Calculated properties

amorphous SiO2 with 4.1 OH per nm², reaction [C2H3O2]* + AlMe2(OiPr) → Me* + [C2H3O2]AlMe(OiPr) (AlMe2(OiPr) = isopropoxodimethylaluminium) at a full inhibitor layer of acetic acid (bound by AcOH + OH* → C2H3O2* + H2O; 3.4 per nm²), less one molecule per cell,, 1.45 nm² cell by r2SCAN+rVV10 (remark: an unconfirmed saddle; one patch of a glass that a learned potential made; the slab has a lower form) → r‡(Al–O) for the reacting atoms 2.94 Å, r‡(C–Si) for the reacting atoms 2.61 Å, r‡(Al–C) for the reacting atoms 2.00 Å, r‡(O–Si) for the reacting atoms 1.74 Å